{"formula": "dissociation of adsorbed CH2CHNH into adsorbed CH2CHN and H on the Al/Ni-terminated NiAl(110) surface", "xc": "rev-vdW-DF2", "remark": "this method missed its lab check", "transition-state energy relative to the adsorbed reactant [eV]": 1.13}